With DFT-r2SCAN, we obtain for monoclinic BiSb$_3$O$_8$ [#5] ((001) in-plane biaxial strain of +3%) a unit-cell parameter a of 12.43 Å, a b lattice parameter of 5.034 Å, a lattice parameter c of 5.353 Å, a ρ$_{calc}$ of 7.227 g cm⁻³, an average nearest-neighbor distance of 2.014 Å and a minimum first-shell distance around O of 1.976 Å.
Calculations on monoclinic TiZr$_2$SSe$_5$ [#8] (under 2 GPa pressure) with r2SCAN+D3(BJ) yield a unit-cell parameter a of 13.39 Å, a b lattice parameter of 3.655 Å, a lattice parameter c of 8.617 Å, a ρ$_{calc}$ of 5.349 g cm⁻³, an average nearest-neighbor distance of 2.563 Å and a minimum first-shell distance around S of 2.422 Å.